First-principles data

[LAK on r2SCAN geometries] a-InGaZnO4 at a low density of 4.75 g/cm³, In atom (bonded to 5 O; 3.84 Å from the defect) at interstitial H (charge +1; as a hydroxyl; nearest metals Ga at 2.4 Å, Zn at 2.6 Å, Ga at 3.2 Å, In at 3.2 Å and Ga at 3.4 Å) (remark: such values missed their lab check, which had only other elements; a learned potential made the glass; includes a lasting rearrangement of the glass): quadrupole coupling C_Q of ¹¹⁵In = 228 MHz